Simulation summary

r2SCAN, averaged at 300 K, over all directions run on beta-HfMo2O8 [C2/c] finished: average effective mass of holes = 3.78 m0